DFT results

the gas-phase dissociative electron attachment e⁻ + Hf(CF3)(OMe)3 → Hf(CF3)(OMe)2 + OCH3⁻
functional: B2GP-PLYP-D3(BJ)//ωB97X-D3(BJ)
remark: not checked against measurements
thermochemical reaction threshold ΔE(0 K): 4.04 eV

gas-phase dissociative ionization e⁻ + MgCpBr → MgBr + Cp⁺ + 2 e⁻
functional: ωB97M-V//ωB97X-D3(BJ)
remark: not checked against measurements
thermochemical reaction threshold ΔE(0 K): 11.94 eV

gas-phase dissociative ionization e⁻ + PhEt → Ph⁺ + C2H5 + 2 e⁻, parent molecule: ethylbenzene
functional: CCSD(T)//ωB97X-D3(BJ)
thermochemical reaction threshold ΔE(0 K): 12.59 eV

the gas-phase dissociative electron attachment e⁻ + WClBr → WBr + Cl⁻
functional: ωB97M-V//ωB97X-D3(BJ)
remark: not checked against measurements; a ground state's spin is unsure
thermochemical reaction threshold ΔE(0 K): 0.96 eV

appearance of Si⁺ from gas-phase SiO under electron impact (co-products: O + 2 e⁻)
functional: r2SCAN-D4//ωB97X-D3(BJ)
remark: not checked against measurements
thermochemical reaction threshold ΔE(0 K): 16.33 eV

gas-phase DI channel e⁻ + IrOI₂ → 2e⁻ + IrI₂⁺ + O
functional: r2SCAN-D4//ωB97X-D3(BJ)
remark: not checked against measurements; a ground state's spin is unsure
thermochemical reaction threshold ΔE(0 K): 13.68 eV

dipolar dissociation (DD) channel e + SeO₂Cl₂ → Cl⁻ + [SeO₂Cl]⁺ + e (gas phase, rearranged cation)
functional: CCSD(T)//ωB97X-D3(BJ)
remark: not checked against measurements
thermochemical reaction threshold ΔE(0 K): 8.15 eV

gas-phase dissociative electron attachment e⁻ + Ni(CO)(N2) → Ni(N2)⁻ (as loosely held pieces) + CO
functional: ωB97M-V//ωB97X-D3(BJ)
remark: not checked against measurements; unsure, as CCSD(T) disagrees; the double hybrid and the other functionals disagree
thermochemical reaction threshold ΔE(0 K): 1.22 eV

gas-phase ion-pair formation e⁻ + Si(vinyl)3 → Si(vinyl)2⁺ + C2H3⁻ + e⁻
functional: B2GP-PLYP-D3(BJ)//ωB97X-D3(BJ)
remark: not checked against measurements
thermochemical reaction threshold ΔE(0 K): 9.93 eV

the gas-phase dissociative electron attachment e⁻ + InHBr → InH + Br⁻
functional: r2SCAN-D4//ωB97X-D3(BJ)
remark: not checked against measurements
thermochemical reaction threshold ΔE(0 K): -0.86 eV

gas-phase dissociative electron attachment e⁻ + GaMe(NH2)2 → GaMe(NH2) + NH2⁻
functional: r2SCAN-D4//ωB97X-D3(BJ)
remark: not checked against measurements
thermochemical reaction threshold ΔE(0 K): 3.12 eV

the gas-phase ion-pair formation e⁻ + ReI → Re⁺ + I⁻ + e⁻
functional: B2GP-PLYP-D3(BJ)//ωB97X-D3(BJ)
remark: not checked against measurements; a ground state's spin is unsure
thermochemical reaction threshold ΔE(0 K): 6.89 eV

the gas-phase dissociative ionization e⁻ + α-terpinene → C10H15 (SMILES C[C](C)C1=CC=C(C)CC1) + H⁺ + 2 e⁻, parent molecule: 1-isopropyl-4-methyl-1,3-cyclohexadiene
functional: r2SCAN-D4//ωB97X-D3(BJ)
thermochemical reaction threshold ΔE(0 K): 16.54 eV

gas-phase dissociative electron attachment e⁻ + YCl3(NHMe2) → YCl2(NHMe2) + Cl⁻
functional: PBE0-D3(BJ)//ωB97X-D3(BJ)
remark: not checked against measurements
thermochemical reaction threshold ΔE(0 K): 2.13 eV

gas-phase DI channel e⁻ + VO₂ → 2e⁻ + VO⁺ + O
functional: ωB97M-V//ωB97X-D3(BJ)
remark: not checked against measurements; unsure, as CCSD(T) disagrees
thermochemical reaction threshold ΔE(0 K): 12.56 eV

dissociative attachment process e + CF₂BrCF₂Br → CF₂Br + CF₂Br⁻ in the gas phase, parent molecule: 1,2-dibromotetrafluoroethane
functional: B2GP-PLYP-D3(BJ)//ωB97X-D3(BJ)
remark: not checked against measurements
thermochemical reaction threshold ΔE(0 K): 1.44 eV